Calculated properties

compound & space group & case & functional & result \\
\hline
Mg$_6$Zn$_2$CN & P4/mmm, No. 123 & (100) biaxial strain, ε = +0.8% & PBE+D3 & density of states within about 0.2 eV of the Fermi level 0.330 states/eV per atom \\
CoPt$_2$Ni$_2$Si$_4$ & P3m1, No. 156 & [0001] axis strained uniaxially by +1% & DFT (PBEsol) & density of states within about 0.2 eV of the Fermi level 0.477 states/eV per atom; energy relative to the unstrained cell 0.514 meV/atom; uniaxial stress, positive in tension 1.387 GPa \\
ordered NiGe$_{0.5}$Si$_{0.5}$ & Pmc2$_1$, No. 26 & - & WC & density of states within about 0.2 eV of the Fermi level 0.302 states/eV per atom \\
CoRuSi$_2$ & P4/mmm, No. 123 & - & r2SCAN meta-GGA & density of states within about 0.2 eV of the Fermi level 0.426 states/eV per atom; mean Fermi velocity 4.004 10⁵ m/s \\